Crystal, Case, Method, Result
gaseous CrO(OH)⁻, "quintet, anion of: hydroxooxochromium", ωB97X-D3(BJ), shortest central atom–ligand distance d(Cr–O) 1.659 Å; longest Cr–O distance from the central atom to a ligand 1.905 Å; O–Cr–O interatomic angle 137 °
gaseous CrO2Br2⁺, "doublet, rearranged, cation of: dibromodioxochromium", ωB97X-D3(BJ), closest Cr-O distance 1.501 Å; closest Cr-Br distance 2.188 Å